crystal, case, method, remark, result
amorphous HfO2 on amorphous SiO2, Hf atom (bonded to 6 O at 1.95 to 2.42 Å; bonded to the added O; 1.0 Å into the amorphous HfO2 from the interface) at interstitial O (charge +1; spin moment 1 μB; 0.6 Å into the amorphous HfO2 from the interface) in a stack, HSE06 ΔSCF, atoms' shifts narrowly missed their lab check; one small model of the interface; the mean of any spin-split line; a lower structure may be missing; the frozen core made Hf's shifts 21% too large in test molecules, core-level Hf 4f binding-energy shift (relative to the same atom without the defect) 0.52 eV
baddeleyite (O2Zr), "Hf_Zr-Nb_Zr, charge +1, atom: Hf with 7 O at 2.05 to 2.24 Å, part of the defect", PBEsol ΔSCF on r²SCAN geometries, "such values missed their lab check, which had only other elements; the frozen core may make Hf's shifts 10 to 20% too large", core-level Hf 4f binding-energy shift (relative to Hf on Zr's site at charge 0) 0.13 eV